First-principles data

formula  symmetry  system  method  remark  substitution energy [eV]
Ba2ZrTiO6  Amm2  Ta substituting for Ti, 1 in 4  RPBE  doubtful: it includes the strain energy of another functional's geometry  1.18
ZrSnS4  P2/m  Te substituting for S (next to 1 Sn and 2 Zr), 1 in 16  PBE+D3(BJ)  -  1.05
NaBiSn2O6  R3  In substituting for Sn (site 2 of 2), 1 in 6  DFT (PBEsol)  -  1.47
Ti3C2F  P-4m2  P substitutional on C, 1 in 8  DFT (PBEsol)  -  -0.62
CsRbIn2Te4  C2  P substitutional on Te (site 2 of 2), 1 in 16  DFT (PBE)  doubtful: it includes the strain energy of another functional's geometry  1.92
alpha-cristobalite SiO2  P41212  Sb substituting for Si, 1 in 8  MACE-MPA-0 (machine-learned potential)  -  5.86
WTi3Si4  Pmm2  Mn substitutional on Ti (site 1 of 3), 1 in 12  DFT (PBEsol)  -  0.56
WMoS2Se2  P3m1  Br substituting for S (next to 3 Mo), 1 in 8  PBE+D3(BJ)  -  1.41
NaCrSe2  R-3m  Cd substitutional on Na, 1 in 7  SevenNet-0 (machine-learned potential)  -  1.44
Sn2S3Te  P3m1  Bi substitutional on Te, 1 in 4  MACE-MPA-0 (machine-learned potential)  doubtful: it includes the strain energy of another functional's geometry  0.45
Zn5S3Se2  Cm  Br substitutional on S (site 2 of 3), 1 in 9  DFT-LDA  doubtful: it includes the strain energy of another functional's geometry  1.86
Si6C5Ge  P1  As substitutional on Ge, 1 in 4  DFT (PBEsol)  -  -0.11
Ge2N2O  Cm  Cl substitutional on O, 1 in 6  DFT (PBEsol)  doubtful  3.59
zirconium titanate  I-4m2  In substitutional on Ti, 1 in 5  DFT (PBEsol)  doubtful: it includes the strain energy of another functional's geometry  6.97
LaRu2Al2B  P4/mmm  Cu substitutional on Ru, 1 in 8  DFT (PBE)  -  1.74
PtPdSi2  P2_1/m  Cd substitutional on Pd, under -3% of biaxial strain in the (010) plane (on the ordered crystal's own axes), 1 in 8  DFT (PBEsol)  -  2.99
MgAlB4  Immm  Ga substitutional on Al, 1 in 4  DFT-LDA  doubtful: it includes the strain energy of another functional's geometry  1.49
Si2N2O  Cmc21  Al substituting for Si, 1 in 12  DFT (r2SCAN)  -  1.80
Hf2Se3Te  P3m1  I substitutional on Se (site 2 of 3), 1 in 12  PBE+D3(BJ)  -  0.33
Pb3S2Se  I4/mmm  Cl substituting for Se, 1 in 5  r2SCAN+rVV10  -  -0.22
2H-silicon carbide  P6_3mc  B substitutional on C, under +1.5% of biaxial strain in the (0001) plane, 1 in 18  MACE-MPA-0 (machine-learned potential)  -  1.60
NiAs-type palladium monotelluride  -  Au substitutional on Pd, 1 in 16  DFT (PBEsol)  -  0.86
CuAl2-type Zr2Rh  -  Pd substitutional on Rh, 1 in 8  DFT (r2SCAN)  -  0.34
Li2Fe2CS  P4mm  N substituting for C, 1 in 4  RPBE  doubtful: it includes the strain energy of another functional's geometry  -0.24